Calculated properties

Compound	Symmetry	Method	Remark	Formation energy [eV per atom]
Rb2NaCoH6	P-3m1	HSE06	doubtful: it includes the strain energy of another functional's geometry	-0.27
SnAt2	R-3m	AM05	doubtful: it includes the strain energy of another functional's geometry	-0.60